DFT results

When TmRuGa3 in Pm-3m, cubic is calculated with DFT (r2SCAN), the unscreened Drude plasma energy is 3.70 eV, the lowest bulk plasmon energy is 16.99 eV, the solar absorptance of an opaque sample is 47 %, the visible light transmittance of a 10 nm film is 19 % and the interband ε2 averaged over 800–2500 nm is 22. We ran DFT (r2SCAN) on HfPdPtCu in I-4m2, tetragonal and found that its unscreened Drude plasma energy is 4.79 eV, its smallest eigenvalue of the unscreened plasma frequency tensor is 4.17 eV, its lowest bulk plasmon energy is 10.92 eV, its interband absorption edge is 0.34 eV, its solar absorptance of an opaque sample is 47 % and its visible light transmittance of a 10 nm film is 21 %. We ran r2SCAN+rVV10 on Ba2Y2Bi2S in I4/mmm, tetragonal and found that its unscreened Drude plasma energy is 2.42 eV, its smallest eigenvalue of the unscreened plasma frequency tensor is 1.77 eV, its lowest bulk plasmon energy is 10.54 eV, its solar absorptance of an opaque sample is 63 %, its visible light transmittance of a 10 nm film is 42 % and its hyperbolic window width is 0.00 eV. When LaRhAl4 in Cmcm, orthorhombic is calculated with DFT (r2SCAN), the unscreened Drude plasma energy is 4.28 eV, the smallest eigenvalue of the unscreened plasma frequency tensor is 2.71 eV, the lowest bulk plasmon energy is 14.81 eV, the Q_LSP (−ε′/ε″) at 633 nm is 0.21, the solar absorptance of an opaque sample is 38 % and the visible light transmittance of a 10 nm film is 23 %.